At the vdW-DF level, Cu4Zn2Si2S6TeSe (space group Pm, no. 6) (remark: doubtful: it includes the strain energy of another functional's geometry) shows an enthalpy of mixing ΔH_mix from the Cc end members Cu2ZnSiS3Te and Cu2ZnSiS3Se of 0.089 meV atom⁻¹.